an optimally tuned hybrid with spin-orbit coupling gives Ruddlesden-Popper Ba2SnO4 (I4/mmm) a calculated Eg of 5.02 eV.